DFT results

formula, symmetry, system, theory, ionization potential [eV]
Ga1 O4 Rh1(1 1 0) surface, I4₁md, film 11.2 angstroms in thickness, HISS, 8.75
Cd6 S1 Se4 Te1(1 0 0) surface, C2, film 6.5 angstroms in thickness, DFT-HSE06, 6.09
Cd1 F6 Zr1(0 0 1) surface, Fm3̄m, film 12.7 angstroms in thickness, DFT-HSE06, 11.10
BaTaRhO6, P312, "(11-20) surface, 10.5 Å film", DFT-HSE06, 7.10